DFT results

r2SCAN+SOC gives Si4GeC3 in Cm (remark: doubtful: it includes the strain energy of another functional's geometry) a SiGe–SiC mixing energy (C2/m endmembers as reference) of 105.5 meV atom⁻¹.